Computed values

HfTiSi$_2$O$_8$ [I$\bar{4}$m2, tetragonal] by DFT (PBE) => computed band gap 2.7 eV
NbSi$_3$C$_4$ [P3m1, trigonal] by PET-OMat-S (machine-learned potential) => energy of formation 0.0 eV/atom
HfTa$_2$NbN$_4$ [P$\bar{6}$m2, hexagonal], P-6m2 order with 40% unlike pairs by DFT-LDA => density of states within about 0.4 eV of the Fermi level 0.228 states/eV per atom
Mg2SSe [P3m1] by GLLB-SC => computed smallest direct gap 5.160 eV
WMoO$_6$ [P4cc, tetragonal], -1% biaxial strain in the (100) plane by DFT (PBE) => computed smallest direct gap 0.803 eV
Hf2ZrCN2 [C2], +2.4% biaxial strain in the (001) plane by DFT (PBEsol) => density of states within about 0.4 eV of the Fermi level 0.279 states/eV per atom
cubic strontium hafnate by DFT (PBEsol) => mean electron mass 0.46 m_e
GeSi$_2$O$_6$ [C2, monoclinic], +2% uniaxial strain along [001] by DFT (PBE) => volume 14 Å³/atom
TaSbS$_5$ [I4mm, tetragonal] by DFT (PBE) => volume 35 Å³/atom
PZT 50/50 [P4/mmm, tetragonal] by WC => computed smallest direct gap 1.647 eV
ThInTe [P4/nmm] by PET-OMat-S (machine-learned potential) => bulk modulus 64 GPa
MoSSe [P$\bar{3}$m1, trigonal], +1.5% uniaxial strain along [0001] by PBE+D3(BJ) => lattice constant a 3.210 Å, lattice constant c 12.60 Å, density 6.116 g/cm³, mean distance to the nearest neighbour 2.445 Å, shortest distance from Mo to its first shell of neighbours 2.406 Å, longest distance from Mo to its first shell of neighbours 2.524 Å
CsRbZrCl$_6$ [F$\bar{4}$3m, cubic] by rSCAN (remark: doubtful) => mean electron mass 2.08 m_e
Co$_3$Cu$_3$Sn$_2$ [R3m, rhombohedral] by MACE-MPA-0 (machine-learned potential) => energy of formation 0.2 eV/atom
CdHgSSe [R3m, rhombohedral], -1.5% uniaxial strain along [0001], other dimensions held by HSE06 hybrid DFT => computed smallest direct gap 0.484 eV
yttrium orthoaluminate [Imma, orthorhombic], +2% biaxial strain in the (001) plane, other dimensions held by HSE06@PBE => computed band gap 6.3 eV